antiparallel bilayer of GaSe-type AlS on H-MoTe2 in AbA AccA stacking, stacking order: bottom → top, anions: uppercase, in-plane lattices: strained to match
functional: DFT (LDA)
remark: not checked against measurements
energy relative to AbA BaaB stacking: 61.47 meV per unit cell
vertical separation between the closest atomic planes of neighboring layers: 3.919 Å
potential step ΔV (upper minus lower vacuum): 1.2 mV